First-principles data

Formula, Symmetry, System, Functional, Calculated Eg [eV]
NbMoWPt2Si6, P1, P1 order with 0% unlike pairs, HSE06, 0.00